Mo1 S3 (space group #62) by non-SCC DFTB+LJ (tight binding) (remark: doubtful) => CBM effective mass 2.16 m_0
C5 Ru1 Se5 (space group #15), at 8 GPa by DFT (LDA) => CBM effective mass 0.70 m_0
ordered Ba0.5Sr0.5TiSn2O6 (space group #107), -2% biaxial strain in the (001) plane by DFT-PBEsol (remark: doubtful) => CBM effective mass 0.76 m_0
Ag2 Al1 F6 Na1 (space group #225), at 4.5 GPa by DFT-HSE06 => CBM effective mass 0.50 m_0
ordered Mg0.5Hg0.25Cd0.25Te (space group #156) by DFT-PBEsol => CBM effective mass 0.07 m_0
Ag3 Cu1 S2 (space group #88), +1.6% biaxial strain in the (001) plane, other dimensions held by mTASK (remark: doubtful: the result may have an error that comes from the set-up or the analysis) => CBM effective mass 0.41 m_0
O6 Pb1 Sn2 Zr1 (space group #99) by DFT-HSE06 => CBM effective mass 0.34 m_0
ordered GeSe0.75Te0.25 (space group #6), +0.8% uniaxial strain along [010] by rSCAN => CBM effective mass 0.28 m_0
As4 Ca1 Mg5 (space group #164), +1% biaxial strain in the (0001) plane by LMBJ => CBM effective mass 0.43 m_0
ordered W0.5Mo0.5O3 (space group #160), -1.5% biaxial strain in the (0001) plane, other dimensions held by MS2 => CBM effective mass 0.75 m_0
ZnSnAsP (space group I212121), +1.2% uniaxial strain along [100] by GLLB-SC => CBM effective mass 0.05 m_0
Al2 N4 Sn1 Zn1 (space group #6) by SOGGA11 => CBM effective mass 0.20 m_0
N8 Pb3 Si3 (space group #174) by PBEsol+D3 (remark: doubtful: the gap is so narrow that the bands may be inverted) => CBM effective mass 0.30 m_0
Ga3BP4 (space group I-42m), at 3 GPa by DFT-r2SCAN => CBM effective mass 0.32 m_0
ordered InSe0.25S0.75 (space group #8) by r2SCAN+D3(BJ) => CBM effective mass 0.15 m_0
Mg1 Pb3 Se2 Te2 (space group #160) by DFT-PBEsol => CBM effective mass 0.20 m_0
Cd1 Cs2 H1 P1 (space group #11) by DFT-HSE06 => CBM effective mass 0.43 m_0
B3 Ga1 N4 (space group #44) by r2SCAN+D4 => CBM effective mass 0.61 m_0
Ge1 Mg1 N2 (space group #8) by TASK => CBM effective mass 0.26 m_0
Bi1 Hg1 Na1 Sr1 (space group #216), -4.5% biaxial strain in the (001) plane, other dimensions held by DFT-r2SCAN => CBM effective mass 0.25 m_0
beta-SnS, -2% biaxial strain in the (010) plane by LMBJ => CBM effective mass 0.29 m_0; vs experiment: unstrained SnS (orthorhombic, Pnma): electron mass = 0.45 m_e (density-of-states)
Pb3 S1 Te2 (space group #71) by GLLB-SC (remark: doubtful) => CBM effective mass 0.18 m_0
Ba2 O6 Sn1 Ti1 (space group #123), +1.8% shear strain between [001] and [110] by DFT-HSE06 => CBM effective mass 0.38 m_0
Ag1 Cu1 O4 Sc2 (space group #12) by DFT-PBEsol => CBM effective mass 0.66 m_0
Cs2 I6 Se1 (space group #225) by DFT-r2SCAN => CBM effective mass 0.28 m_0
Be2BO3H (space group R-3c), +3% biaxial strain in the (0001) plane, other dimensions held by mTASK => CBM effective mass 3.14 m_0
Br2 Cl4 Rb2 Se1 (space group #139), on the lattice of Rb2SCl4Br2 by DFT-PBEsol => CBM effective mass 0.41 m_0
ordered NbReS3.5Te0.5 (space group #6), +0.5% uniaxial strain along [010] by rVV10 (remark: doubtful: two programs disagree under rVV10) => CBM effective mass 1.93 m_0
La2Zr2S7 (space group Fd-3m) by DFT-PBEsol => CBM effective mass 0.35 m_0
Au2HgSiSSe3 (space group Cm) by DFT-r2SCAN (remark: doubtful: two programs disagree under PBEsol) => CBM effective mass 0.39 m_0
C3H6N8 (space group P-1), +2% biaxial strain in the (001) plane by rVV10 (remark: doubtful) => CBM effective mass 4.70 m_0
C4 Se6 (space group #14) by r2SCAN+D3(BJ) (remark: doubtful) => CBM effective mass 1.39 m_0